At the PET-MAD-S 1.6 (machine-learned potential) level, niobium metal shows a shear modulus (Hill average) of 7.86 GPa, a Young's modulus (Hill average) of 23.01 GPa, an elastic constant C11 of 142.6 GPa, an elastic constant C12 of 88.74 GPa and an elastic constant C44 of 2.27 GPa. Experimentally, it has a shear modulus of 39 GPa (bcc), a Young's modulus of 104.9 GPa (bcc, polycrystal, 298 K), a C11 of 245 GPa (bcc), a C12 of 139 GPa (bcc, single crystal) and a C44 of 28.7 GPa (single crystal, 300 K).